compound  symmetry  case  functional  remark  result  lab value
Sr(N3)2  Fddd  -  r2SCAN+rVV10  -  bulk modulus 46 GPa  bulk modulus = 26 GPa
Cd2ZnSe3  Cc  -  strained cells' stresses (r2SCAN+rVV10)  -  longitudinal modulus, as AMSET was given it 83 GPa  -
GaVO4  Cmcm  temperature: 300, mass of: Ga, mass: 52.0  Boltzmann equation in r2SCAN+U, with Ga's mass set to 52  -  share of the lattice thermal conductivity that is tunnelling between modes at 300 K by the Boltzmann equation in r2SCAN+U, with one element's mass changed 2.74 %; share of the heat-carrying phonons' scattering that is by four-phonon collisions at 300 K by the Boltzmann equation in r2SCAN+U, with one element's mass changed 3.6 %; free path beyond which half of the heat is carried at 300 K by the Boltzmann equation in r2SCAN+U, with one element's mass changed 46.4 nm; lattice thermal conductivity along a at 300 K by the Boltzmann equation in r2SCAN+U, with one element's mass changed 16.47 W/(m K); lattice thermal conductivity along b at 300 K by the Boltzmann equation in r2SCAN+U, with one element's mass changed 12.58 W/(m K); lattice thermal conductivity along c at 300 K by the Boltzmann equation in r2SCAN+U, with one element's mass changed 11.73 W/(m K)  -
PbSb2Te4  R-3m  -  r2SCAN+rVV10  -  bulk modulus 33 GPa  -
AgHg2BSe4  I-4  -  r2SCAN  -  electron-phonon coupling λ with 0.1 holes per atom in r2SCAN 0.69; logarithmic mean energy of the phonons that couple with 0.1 holes per atom in r2SCAN 7.1 meV; superconducting temperature by anisotropic theory with 0.1 holes per atom in r2SCAN 2.5 K; superconducting temperature with 0.1 holes per atom in r2SCAN 2.2 K  -
Ta4FeGa  P3m1  -  r2SCAN  -  ratio of the second-greatest to the greatest of the three principal plasma energies 0.97; share of sunlight that a flat surface absorbs 40 %; transmittance of daylight through a film 10 nm thick 17.5 %; plasmonic quality −ε1/ε2 at 555 nm 0.00; reflectance at 555 nm 56 %; contrast of the reflectance between polarisations at 555 nm 1 points  -
SmPd2Ga3  P6/mmm  -  isotropic Eliashberg theory in r2SCAN  -  superconducting temperature by isotropic Eliashberg theory in r2SCAN, with any correction for spin-orbit coupling 1.3 K  -
Y3GaO6  Cmc21  -  an optimally tuned hybrid (PBE-based)  -  tuned share of exact exchange at short range 27.0 %; spread of the Wannier function that it's tuned on 1.33 Å²  -
garnet-type Mn3Al2Ge3O12  -  -  r2SCAN+U  -  shear modulus 82 GPa; Young's modulus 209 GPa  -
Ti6ON  P-31c  -  r2SCAN  -  shear modulus 102 GPa; Young's modulus 255 GPa  -
Ba12PtAu6  R-3  -  phonons alone in r2SCAN, at 300 K  -  mean free path of electrons at 300 K in r2SCAN 3.1 nm  -
VTe  P4/nmm  -  r2SCAN+rVV10  -  bulk modulus 26 GPa  -
CuSbS  Pmn21  -  r2SCAN  -  bulk modulus 77 GPa  -
K2MgGeTe4  I-42m  -  HSE06, with r2SCAN's spin-orbit correction  -  theoretical band gap in the photodiode 1.36 eV  -
CaBeSn2As4  I-4  -  r2SCAN+rVV10  -  density 4.59 g/cm³; energy above competing phases 177 meV/atom; cohesive energy 3.48 eV/atom  -
Ag2ZnIn2S5  Cm  (001) surface  r2SCAN  may be polar  surface energy 0.48 J/m²  -